Computed values

| Compound | Symmetry | System | Theory | Remark | Result | observed |
|---|---|---|---|---|---|---|
| Ti5W | P4/mmm | - | DFT (r2SCAN) | - | density ρ 6.907 g/cc; ⟨dNN⟩ 2.773 Å; a 3.161 Å; first-shell ⟨d⟩ at the Ti site 2.918 Å | - |
| L12 ZrPt3 | Pm-3m | - | DFT (PBEsol) | - | formation energy -1.06 eV/atom | ZrPt3 (P63/mmc): formation enthalpy -552 kJ/mol (298 K) |
| AuAgIn4 | P2/m | keeping the AuAgSn4 lattice | PET-OMAD-S (machine-learned potential) | without LO-TO splitting | maximum zone-center phonon frequency (no LO-TO splitting) 130 1/cm | - |
| SnPtS3Se | Cm | - | TM | - | calculated bandgap 0.59 eV | - |
| WCo8 | I4/mmm | - | DFT (r2SCAN) | doubtful; without LO-TO splitting | maximum zone-center phonon frequency (no LO-TO splitting) 274 1/cm | - |
| Ni5Al3 | Cmmm | -1% (100) biaxial strain | PET-OMat-S (machine-learned potential) | - | volume per atom 11.5 Å^3/atom | - |
| NaAlGeO4 | I-4 | - | DFT (r2SCAN) | - | frequency of the lowest Γ-point optical mode (negative values denote imaginary frequencies) 128.0 1/cm; mean high-frequency relative permittivity 2.501; n∞ (orientational average) 1.581; optical birefringence (extraordinary minus ordinary) 0.012 | - |
| HfGe3O8 | P2/m | keeping the HfTi3O8 lattice | optB86b-vdW | - | calculated bandgap 0.95 eV | - |
| SrMgAu2Si2 | P-3m1 | keeping the SrMgCu2Si2 lattice | DFT (r2SCAN) | - | DOS within ~0.2 eV of EF 0.336 states/eV per atom | - |
| AgSn2Te3 | Immm | +2% [010] uniaxial strain | AM05 | - | DOS within ~0.2 eV of EF 0.404 states/eV per atom | - |
| Sc2Ta3TiFe6 | I4mm | - | DFT (r2SCAN) | - | magnetization M 0.12 μB/atom | - |
| Sn3Ge5 | Pmm2 | - | DFT (LDA) | - | frequency of the lowest Γ-point optical mode (negative values denote imaginary frequencies) 48.50 1/cm | - |
| Sr2Ca2IBr7 | Cm | - | r2SCAN+D3(BJ) | - | I–neighbour distance averaged over the 3 closest atoms 3.164 Å; Br–neighbour distance averaged over the 3 closest atoms 2.982 Å | - |
| NbNi2In | Fm-3m | - | MN12-SX | - | DOS within ~0.2 eV of EF 0.338 states/eV per atom; mean Fermi velocity ⟨vF⟩ 5.917 10⁵ m/s | - |
| BeInAlS4 | I-4 | - | r2SCAN+rVV10 | doubtful | hole conductivity effective mass (directional harmonic mean) 0.700 m₀ | - |
| CdZn3Hg2S5Se | Cm | - | DFT (PBEsol) | without LO-TO splitting | maximum zone-center phonon frequency (no LO-TO splitting) 317 1/cm | - |
| GeSiO4 | I-4 | - | DFT (r2SCAN) | - | frequency of the lowest Γ-point optical mode (negative values denote imaginary frequencies) 153.2 1/cm; κl,avg (300 K) 14.94 W m-1 K-1; phonon thermal conductivity perpendicular to the c-axis at 300 K 16.74 W m-1 K-1; κph ∥ c at 300 K 11.35 W m-1 K-1; directionally averaged lattice thermal conductivity at 300 K without isotope scattering 15.10 W m-1 K-1 | - |
| K2TlInCl8 | I-4 | - | TASK | - | electron band mass 2.94 m₀ | - |
| cubic perovskite RbCaH3 | - | - | DFT (PBEsol) | - | calculated bandgap 3.05 eV | - |
| SrCaCuGa | Amm2 | - | SCAN | doubtful: it includes the strain energy of another functional's geometry | formation energy -0.28 eV/atom | - |
| Cd6S4TeSe | Cm | - | Stillinger-Weber (force field) | - | transverse sound velocity vt of the polycrystalline aggregate 2.581 km s⁻¹; Debye temperature (elastic) 285.4 K | - |
| W2Co3Al | Cmmm | keeping the Ti2Co3Al lattice | DFT (r2SCAN) | - | frequency of the lowest Γ-point optical mode (negative values denote imaginary frequencies) 74.69 1/cm | - |
| Zr2Pt2GaAl | P-6m2 | - | MACE-MPA-0 (machine-learned potential) | without LO-TO splitting | maximum zone-center phonon frequency (no LO-TO splitting) 307 1/cm | - |
| SrIrZnCd | Cm | - | hybrid DFT (HSE06) | - | DOS within ~0.4 eV of EF 0.421 states/eV per atom; mixing energy relative to SrIrZn2 and SrIrCd2 in the R3m structure 53.16 meV per atom | - |
| BaAg2Te2 | I4/mmm | - | hybrid DFT (HSE06) | - | calculated bandgap 1.54 eV | - |
| Ti2Pd2LiAg | Amm2 | - | r2SCAN+D3(BJ)-ATM | - | formation energy -0.31 eV/atom | - |
| AlBN2 | P-4m2 | -4.5% [100] uniaxial strain | rVV10 | - | ΔE vs. the undeformed cell 29.88 meV per atom; tension-positive uniaxial stress -26.52 GPa | - |
| K3Ga3SeS2Te3 | P1 | - | rVV10 | - | formation energy -0.81 eV/atom | - |
| LiSr2AsO | P4/mmm | - | hybrid DFT (HSE06) | - | formation energy -1.75 eV/atom | - |
| AuPS2 | Pm | - | DFT (LDA) | - | calculated minimum direct band gap 0.648 eV | - |
| CaCuO2 | C2/m | keeping the CaAuO2 lattice | PBEsol+DMFT | - | max. long-lived d moment (PM state) 0.008 Bohr magnetons; largest instantaneous d-electron local moment 0.862 Bohr magnetons | - |
| SrAg2S2 | P-3m1 | - | DFT (PBEsol) | - | volume per atom 21.3 Å^3/atom | - |